[r2SCAN] Ni3Ge2 (Pnma, no. 62): volume = 12.5 Å³/atom
[r2SCAN+SOC] CsPO2N2H4 (P43212): valence spin splitting = 0.00 meV, conduction spin splitting = 0.00 meV
[r2SCAN] CaIr6Si4 (P-6m2, no. 187): plasma frequency = 3.40 eV, rms Fermi velocity = 4.86 ×10⁵ m/s, resistivity times mean free path = 21.9 ×10⁻¹⁶ Ω m², lowest plasma frequency = 3.33 eV, highest plasma frequency = 3.55 eV, resistivity times mean free path along best axis = 20.4 ×10⁻¹⁶ Ω m²
[r2SCAN] LaVS3 (Pnma, no. 62): magnetisation = 0.23 T
[r2SCAN] Sc3Te (Cmcm, no. 63): sizes of spin moments (with spin-orbit coupling, Sc) = 0.22 μB, net spin moment (with spin-orbit coupling) = 1.12 μB per formula unit
[HSE06] pyrite-type CdS2: computed least direct gap = 2.46 eV, computed band gap with spin-orbit coupling = 2.20 eV
[r2SCAN] TiNbAs2 (P-3m1, no. 164): elastic constant (C11) = 185 GPa, elastic constant (C12) = 82.7 GPa, elastic constant (C13) = 123 GPa, elastic constant (C33) = 221 GPa, elastic constant (C44) = 144 GPa, elastic constant (C14) = 6.8 GPa
[r2SCAN+rVV10] LaPd2Bi2 (P4/nmm, no. 129): states at Fermi level with spin-orbit coupling = 0.43 per eV per atom
[r2SCAN+rVV10] Sr2AuGaP (P21/m, no. 11): interband ε2 (3 eV) = 10, interband ε2 (5 eV) = 5.9
[r2SCAN+rVV10] Mn2Ga2S5 (P-3m1, no. 164): volume = 19.7 Å³/atom
[r2SCAN] Ba3InTe2O9 (P-3m1, no. 164): nearest neighbours (Te–O) = 2.03 Å, nearest neighbours (In–O) = 2.17 Å, nearest neighbours (Ba–O) = 2.98 Å
[r2SCAN] ordered Sr0.25Ca0.75Ag2 (R3m, no. 160): resistivity times mean free path along worst axis = 17.0 ×10⁻¹⁶ Ω m²
[r2SCAN] ScFe4Sn (F-43m): electrons per atom (filled shells, Sn 5p) = 3.3, band centre from the Fermi level (filled shells, Sn 5p) = -3.61 eV
[r2SCAN] Na5Cu3(PO4)4 (P-1): nearest neighbours (P–O) = 1.50 Å, nearest neighbours (Cu–O) = 1.90 Å, nearest neighbours (Na–O) = 2.22 Å
[r2SCAN] Sc2Zn2Ga (Cmmm, no. 65): bulk modulus = 84 GPa
[r2SCAN] Ag2GaSn (P4/mmm, no. 123): permittivity at 633 nm (ε1) = -20, permittivity at 633 nm (ε2) = 16